Simulation summary

* Zn3S2Te (P3m1): SevenNet-0 (machine-learned potential) c<sub>44</sub> 17.91 GPa, Poisson's ratio (Voigt–Reuss–Hill average) 0.350, polycrystalline P-wave velocity 4.348 km/s, isotropic aggregate V<sub>S</sub> 2.087 km/s, Debye temperature from elastic constants 245.1 K
* PbSe (P6<sub>3</sub>/mmc): DFT-PBEsol (remark: without LO-TO splitting) ω<sub>max</sub>(Γ) 125 1/cm
* orthorhombic WP<sub>2</sub>, under uniaxial strain of +1.2% in the [100] direction: PET-OMAD-S (machine-learned potential) strain-induced change in total energy 1.450 meV atom⁻¹, uniaxial normal stress (compression negative) 2.673 GPa
* Sr<sub>2</sub>HfSnO<sub>6</sub> (I4/m), (001) plane strained biaxially by -2%: DFT-PBEsol calculated E<sub>gap</sub> 4.47 eV
* NaCl-type PdC: DFT-PBEsol DOS near E<sub>F</sub> (about ±0.2 eV) 0.585 states/eV per atom, mean Fermi velocity ⟨v<sub>F</sub>⟩ 5.810 10⁵ m/s
* wurtzite CdSe (P63mc): DFT-PBEsol harmonic average of the effective mass of holes over crystal directions 0.147 m_e; vs measured: hole mass 0.6 m_e
* ZnInGaTe<sub>4</sub> (C2), (001) plane strained biaxially by -1.5%: HSE06@PBE calculated E<sub>gap</sub> 1.57 eV
* GaAlPSb (P3m1): PBE+D3(BJ) ΔH<sub>f</sub> -0.23 eV per atom
* TaNbP4 (Cm), +3.6% uniaxial strain along [100], other dimensions held: AM05 strain-induced change in total energy 23.34 meV atom⁻¹, uniaxial normal stress (compression negative) 12.87 GPa
* CuAl<sub>5</sub> (P-3m1), under uniaxial strain of -1.5% in the [0001] direction: EAM (force field) volume per atom 15.9 Å³ per atom
* YGa<sub>4</sub>N<sub>5</sub> (R-3m), lattice parameters set to YSc<sub>4</sub>N<sub>5</sub> values: DFT-PBEsol (remark: doubtful: the gap is so narrow that the bands may be crossed or inverted) calculated lowest direct bandgap 0.289 eV
* CsCl-type ScCd: DFT-PBEsol volume per atom 21.1 Å³ per atom
* L12 Mg<sub>3</sub>Sn: DFT-PBE compression modulus 45 GPa
* TaMoSe<sub>2</sub>Te<sub>2</sub> (P3m1): optB88-vdW DOS near E<sub>F</sub> (about ±0.2 eV) 0.513 states/eV per atom
* Sr<sub>2</sub>TiSnO<sub>6</sub> (P4/mmm): GW (G0W0@PBE) calculated lowest direct bandgap 3.915 eV
* HfMoN<sub>2</sub>F<sub>2</sub> (P-4m2), lattice parameters set to HfZrN<sub>2</sub>F<sub>2</sub> values: hybrid DFT (HSE06) magnetization M 0.33 Bohr magnetons per atom